Task: estimate the PET-OMAD-S+D3(BJ) (machine-learned potential) result for BaMgS$_{2}$ (R$\bar{3}$m, rhombohedral).
Answer: formation energy -1.84 eV atom⁻¹

Task: estimate the PBE result for Mg$_{2}$Zn$_{3}$O$_{5}$ (R3m, rhombohedral).
Answer: atomic volume 12.3 Å³ per atom